{"compound": "MgFeO2", "space_group": "R-3m", "system": "+1% uniaxial strain along [1-100]", "method": "PBE", "mean ε_trans [%]": -0.277}
{"compound": "MnFe2PdNi8", "space_group": "P4mm", "system": "+1.5% axial strain in the [001] direction", "method": "PBE", "mean ε_trans [%]": -0.527}
{"compound": "FePtNi2", "space_group": "P-6m2", "system": "-1.2% axial strain in the [1-100] direction", "method": "PBE", "mean ε_trans [%]": 0.363}
{"compound": "TiBiFe2O6", "space_group": "R3", "system": "-1.6% uniaxial strain along [0001]", "method": "PBEsol", "mean ε_trans [%]": 0.457}
{"compound": "chalcopyrite copper indium selenide", "system": "+1.5% axial strain in the [110] direction", "method": "PBE", "mean ε_trans [%]": -0.469}
{"compound": "Ni2Al5", "space_group": "I4/mmm", "system": "-1.2% axial strain in the [110] direction", "method": "PBEsol", "mean ε_trans [%]": 0.409}
{"compound": "InAl2As3", "space_group": "P3m1", "system": "+2.4% axial strain in the [0001] direction", "method": "PBEsol", "mean ε_trans [%]": -0.508}
{"compound": "Mn3Ir2Al3", "space_group": "P-6m2", "system": "+2% uniaxial strain along [0001]", "method": "PBE", "mean ε_trans [%]": -0.195}
{"compound": "tetragonal barium titanium oxide", "system": "-0.5% axial strain in the [001] direction", "method": "PBEsol", "mean ε_trans [%]": 0.112}
{"compound": "tetragonal barium dioxide", "system": "-1.5% axial strain in the [110] direction", "method": "PBEsol", "mean ε_trans [%]": 0.347}
{"compound": "yttrium monoaluminate", "space_group": "R-3c", "system": "-3.6% axial strain in the [0001] direction", "method": "PBEsol", "mean ε_trans [%]": 0.677}
{"compound": "cesium hexafluorobromate(V)", "space_group": "R-3", "system": "-2.25% axial strain in the [0001] direction", "method": "PBEsol", "mean ε_trans [%]": 0.518}
{"compound": "YAgGe", "space_group": "P-62m", "system": "-2% axial strain in the [11-20] direction", "method": "r²SCAN", "mean ε_trans [%]": 0.521}
{"compound": "Zr5Ge3", "space_group": "P63/mcm", "system": "+2% uniaxial strain along [0001]", "method": "PBEsol", "mean ε_trans [%]": -0.304}
{"compound": "Li2SrTa2O7", "space_group": "I4/mmm", "system": "-1.5% axial strain in the [001] direction", "method": "PBE", "mean ε_trans [%]": 0.224}
{"compound": "sodium octafluoroprotactinate", "space_group": "I4/mmm", "system": "+1.2% axial strain in the [001] direction", "method": "r²SCAN", "mean ε_trans [%]": -0.206}
{"compound": "ordered Sn0.125Ge0.625Si0.25", "space_group": "P3m1", "system": "-0.5% axial strain in the [0001] direction", "method": "r²SCAN", "mean ε_trans [%]": 0.073}
{"compound": "kesterite-type copper zinc tin selenide", "system": "-4.5% axial strain in the [001] direction", "method": "PBE", "mean ε_trans [%]": 1.761}
{"compound": "ordered Ge0.5Si0.5O2", "space_group": "P-421m", "system": "+0.5% axial strain in the [001] direction", "method": "PBEsol", "mean ε_trans [%]": -0.165}
{"compound": "CoNi3", "space_group": "R-3m", "system": "-1.5% axial strain in the [0001] direction", "method": "PBEsol", "mean ε_trans [%]": 0.332}
{"compound": "NiMn", "space_group": "P4/mmm", "system": "+1.5% axial strain in the [001] direction", "method": "PBEsol", "mean ε_trans [%]": -0.534}
{"compound": "aluminum orthoarsenate", "space_group": "I-4", "system": "-2% axial strain in the [001] direction", "method": "PBEsol", "mean ε_trans [%]": 0.759}
{"compound": "ordered MgS0.5Se0.5", "space_group": "P-4m2", "system": "-0.8% axial strain in the [001] direction", "method": "PBEsol", "mean ε_trans [%]": 0.336}
{"compound": "AlB5N6", "space_group": "P-62m", "system": "+1.5% axial strain in the [1-100] direction", "method": "r2SCAN+D3(BJ)", "mean ε_trans [%]": -0.272}
{"compound": "Mg6N2PSb", "space_group": "P4/mmm", "system": "-1.2% axial strain in the [110] direction", "method": "PBEsol", "mean ε_trans [%]": 0.220}
{"compound": "Pb3SiGe4", "space_group": "P3m1", "system": "-0.75% axial strain in the [1-100] direction", "method": "PBEsol", "mean ε_trans [%]": 0.193}
{"compound": "NiAs-type baria", "space_group": "P63/mmc", "system": "-0.8% axial strain in the [1-100] direction", "method": "PBEsol", "mean ε_trans [%]": 0.263}
{"compound": "TiMoSe4", "space_group": "P-6m2", "system": "-1% axial strain in the [0001] direction", "method": "PBE+D3(BJ)", "mean ε_trans [%]": 0.080}
{"compound": "W3Mo3Co7", "space_group": "R3m", "system": "+3% axial strain in the [0001] direction", "method": "PBEsol", "mean ε_trans [%]": -0.681}
{"compound": "CaCu5-type LaCo5", "space_group": "P6/mmm", "system": "-1% uniaxial strain along [1-100]", "method": "PBEsol", "mean ε_trans [%]": 0.366}
{"compound": "CdInAlO4", "space_group": "R3m", "system": "-1% axial strain in the [0001] direction", "method": "PBEsol", "mean ε_trans [%]": 0.386}
{"compound": "In8Te2Se3S3", "space_group": "P3m1", "system": "+1.6% uniaxial strain along [1-100]", "method": "PBE+D3(BJ)", "mean ε_trans [%]": -0.428}